With transition-state theory on optB88-vdW//r²SCAN+rVV10, we obtain for MoO2Cl2 adsorbed on a full inhibitor layer of butylsilane (bound by SiH3(nBu) + H* → SiC4H11* + H2; 2.7 per nm²) on OH-terminated amorphous Al2O3 (7.2 OH nm⁻²) (1.11 nm² cell) (remark: not checked against measurements; one patch of a glass that a learned potential made; the slab has a lower form; with estimated vibrations) an activation energy for molecular desorption from the Arrhenius equation at 400 °C of 0.83 eV, a log10 of the rate coefficient for molecular desorption in s⁻¹ at 250 °C of 10.2, a log10 of the rate coefficient for molecular desorption in s⁻¹ at 400 °C of 12.0 and a log10 of the rate coefficient for molecular desorption in s⁻¹ at 550 °C of 13.1.